{"formula": "TcAl", "sg": "P4/mmm", "xc": "r2SCAN meta-GGA", "modulus of rigidity (G) [GPa]": 87}
{"formula": "Fe3SnGe2", "sg": "P6/mmm", "xc": "r2SCAN meta-GGA", "modulus of rigidity (G) [GPa]": 60, "Young's modulus [GPa]": 153}
{"formula": "Ba2Cu3O5", "sg": "Cmmm", "xc": "r2SCAN meta-GGA", "modulus of rigidity (G) [GPa]": 50, "Young's modulus [GPa]": 130}
{"formula": "V2Mn3Ga", "sg": "Cmmm", "xc": "r2SCAN meta-GGA", "modulus of rigidity (G) [GPa]": 77, "Young's modulus [GPa]": 181}
{"formula": "Cu3NiCr8S16", "sg": "R3m", "xc": "r2SCAN meta-GGA", "modulus of rigidity (G) [GPa]": 37, "Young's modulus [GPa]": 97}
{"formula": "CaNi3Zn2", "sg": "P6/mmm", "xc": "r2SCAN meta-GGA", "modulus of rigidity (G) [GPa]": 59, "Young's modulus [GPa]": 151}
{"formula": "Sc3GaO6", "sg": "R-3", "xc": "r2SCAN meta-GGA", "modulus of rigidity (G) [GPa]": 86, "Young's modulus [GPa]": 223}
{"formula": "NaSbTeO6", "sg": "Imma", "xc": "r2SCAN meta-GGA", "modulus of rigidity (G) [GPa]": 89, "Young's modulus [GPa]": 217}